formula & space group & theory & result \\
\hline
monoclinic Sr₂HfMoO₆ & P2₁/c & r²SCAN+U & shortest Mo–O distance 2.01 Å; shortest Hf–O distance 2.05 Å; shortest Sr–O distance 2.55 Å \\
cubic Zn₃MnSe₄ & P4̄3m & r2SCAN meta-GGA & shortest Zn–Se distance 2.46 Å; shortest Mn–Se distance 2.52 Å \\
triclinic Pt₂Zn₁₃ & P1̄ & r2SCAN meta-GGA & shortest Zn–Zn bond length 2.53 Å; shortest Pt–Zn distance 2.56 Å \\
EuPd2Al3 & P6/mmm & r2SCAN meta-GGA & shortest Pd–Al distance 2.59 Å; shortest Eu–Pd distance 3.02 Å \\
orthorhombic Ni₃Pd₃Sn₂ & Pmmm & r2SCAN meta-GGA & shortest Ni–Pd distance 2.66 Å; shortest Ni–Sn distance 2.68 Å \\
hexagonal Zr₅Sb₃As & P6₃/mcm & r2SCAN meta-GGA & shortest Zr–As distance 2.71 Å; shortest Zr–Sb distance 2.95 Å; shortest Zr–Zr bond length 2.97 Å \\
monoclinic ZnSc₂(SeO₃)₄ & Pc & r2SCAN meta-GGA & shortest Se–O distance 1.66 Å; shortest Zn–O distance 1.99 Å; shortest Sc–O distance 2.02 Å \\
Cu2Au4Al3 & C2/c & r2SCAN meta-GGA & shortest Cu–Cu bond length 2.50 Å; shortest Au–Al distance 2.56 Å; shortest Cu–Au distance 2.64 Å \\
rhombohedral Y₂AgF₇ & R3̄m & r2SCAN meta-GGA & shortest Y–F distance 2.15 Å; shortest Ag–F distance 2.53 Å \\
SrIn4Sn4 & P42/nmc & r2SCAN meta-GGA & shortest In–In bond length 2.84 Å; shortest Sn–Sn bond length 3.09 Å; shortest Sr–Sn distance 3.69 Å \\
rhombohedral CuNbO₃ & R3̄ & r2SCAN meta-GGA & shortest Nb–O distance 1.92 Å; shortest Cu–O distance 2.05 Å \\
monoclinic Rb₃GdF₆ & C2 & r2SCAN meta-GGA & shortest Gd–F distance 2.22 Å; shortest Rb–F distance 2.71 Å \\
tetragonal Sc₅Cu₄Au & P4/mmm & r2SCAN meta-GGA & shortest Sc–Cu distance 2.81 Å; shortest Sc–Au distance 2.91 Å \\
tetragonal Ba₂MgZn₄Sn₃ & P4̄m2 & r2SCAN meta-GGA & shortest Zn–Sn distance 2.72 Å; shortest Mg–Zn distance 2.82 Å; shortest Ba–Sn distance 3.53 Å \\
Cs2FeCrS4 & Fddd & r²SCAN+rVV10 & shortest Cr–S distance 2.20 Å; shortest Fe–S distance 2.25 Å; shortest Cs–S distance 3.55 Å \\
triclinic C₁₀H₂₂N₄O₈ & P1 & r²SCAN+rVV10 & shortest H–O distance 0.97 Å; shortest H–N distance 1.01 Å; shortest C–H distance 1.09 Å; shortest C–O distance 1.23 Å; shortest C–N distance 1.33 Å \\
cubic BaRhP & P2₁3 & r2SCAN meta-GGA & shortest Rh–P distance 2.33 Å; shortest Ba–Rh distance 3.05 Å \\
tetragonal SrIr₃Ga₄ & P4/mmm & r2SCAN meta-GGA & shortest Ir–Ir bond length 2.48 Å; shortest Ir–Ga distance 2.55 Å; shortest Sr–Ir distance 3.25 Å \\
cubic Rb₂MoBr₆ & Fm3̄m & r²SCAN+U+rVV10 & shortest Mo–Br distance 2.55 Å; shortest Rb–Br distance 3.70 Å \\
orthorhombic La₂Zn₃Ge₄ & Cmce & r2SCAN meta-GGA & shortest Zn–Ge distance 2.52 Å; shortest La–Ge distance 3.13 Å \\
monoclinic FeCrSe₄ & C2/m & r²SCAN+rVV10 & shortest Fe–Se distance 2.41 Å; shortest Cr–Se distance 2.48 Å \\
tetragonal Y₂Ni₄IrAs₃ & P4̄m2 & r2SCAN meta-GGA & shortest Ni–As distance 2.28 Å; shortest Ni–Ir distance 2.44 Å; shortest Y–Ni distance 3.01 Å \\
orthorhombic Rb₂AsH & Cmcm & r²SCAN+rVV10 & shortest As–H distance 1.54 Å; shortest Rb–H distance 3.01 Å \\
Ba3Ag2In9 & Immm & r2SCAN meta-GGA & shortest Ag–In distance 2.91 Å; shortest In–In bond length 2.96 Å; shortest Ba–Ag distance 3.55 Å; shortest Ba–In distance 3.55 Å \\